DFT results

| Compound | Symmetry | Functional | Average distance between N and its 2 nearest neighbours [Å] | Average distance between P and its 2 nearest neighbours [Å] |
|---|---|---|---|---|
| H4K2NP | Pm | GGA-PBE | 1.033 | 1.433 |